Computed values

1. cubic TmFe₄Cu₃O₁₂ (Im3̄, #204), neutral vacant Fe site, 40-atom simulation cell, with respect to the elemental phases: DFT-PBEsol E_f 3.75 eV
2. tetragonal CaPdIn₅ (P4/mmm, #123), neutral vacant Pd site, 28-atom simulation cell, with respect to the elemental phases: MACE-MPA-0 (machine-learned potential) E_f 1.74 eV
3. orthorhombic Ti₃Pt₂PdZn₂Al (Amm2, #38), neutral vacant Pt site, 27-atom simulation cell, with respect to the elemental phases: DFT-r2SCAN E_f 3.84 eV
4. tetragonal MgY₂Pd₃Al₄ (P4̄m2, #115), neutral Y-on-Mg antisite, 40-atom simulation cell, with respect to the elemental phases: DFT (LDA) (remark: doubtful: it includes the strain energy of another functional's geometry) E_f -0.05 eV
5. cubic LiSr₂RuO₆ (Fm3̄m, #225), neutral Li-on-Ru antisite, 40-atom simulation cell, with respect to the elemental phases: LAK (remark: doubtful: it includes the strain energy of another functional's geometry) E_f 8.05 eV
6. monoclinic Ti₄Nb₃ (P2₁/m, #11), neutral vacant Nb site (site 1 of 3), niobium-rich, 28 atoms/cell: r²SCAN+D3(BJ)-ATM E_f 2.13 eV
7. IrCo6Pt (Pmmm), neutral Pt vacancy, 32-atom cell, from the pure elements: PET-OMat-S (machine-learned potential) E_f 1.67 eV
8. tetragonal Ba₂SnBi₂ (P4/mbm, #127), neutral vacant Sn site, 30-atom simulation cell, with respect to the elemental phases: DFT-r2SCAN E_f 0.13 eV
9. monoclinic MgCdZnO₃ (P2/m, #10), neutral vacant Zn site (site 1 of 2), 24-atom simulation cell, with respect to the elemental phases: DFT (LDA) (remark: doubtful: it includes the strain energy of another functional's geometry) E_f 3.87 eV
10. hexagonal Ni₃AuIn₂ (P6̄m2, #187), neutral In-on-Ni antisite, 36-atom simulation cell, with respect to the elemental phases: r²SCAN+rVV10 E_f 0.45 eV
11. MgInAl (P4/nmm), neutral In vacancy, 54-atom cell, from the pure elements: DFT-r2SCAN E_f 0.41 eV
12. tetragonal TiV₅Sb₂ (P4̄m2, #115), neutral vacant vanadium site (site 1 of 2), 32-atom simulation cell, with respect to the elemental phases: r²SCAN+SOC (remark: doubtful: it includes the strain energy of another functional's geometry) E_f 1.54 eV
13. orthorhombic Ti₂Ru₃RhAl₂ (Pmm2, #25), neutral Ti-on-Ru antisite (next to 2 Al and 6 Ti), 32-atom simulation cell, with respect to the elemental phases: DFT-HSE06 (remark: doubtful: it includes the strain energy of another functional's geometry) E_f 2.25 eV
14. trigonal BaMnS₂O₈ (P321, #150), neutral native O interstitial, 36-atom simulation cell, with respect to the elemental phases: DFT-HSE06 (remark: doubtful: it includes the strain energy of another functional's geometry) E_f 2.31 eV
15. rhombohedral Hf₄InTe₈ (R3̄m, #166), neutral native In interstitial, 26-atom simulation cell, with respect to the elemental phases: optB88-vdW E_f 0.33 eV
16. cubic Cs₂SnHgBr₆ (Fm3̄m, #225), neutral native Sn interstitial, 40-atom simulation cell, with respect to the elemental phases: DFT (LDA) (remark: doubtful) E_f 1.79 eV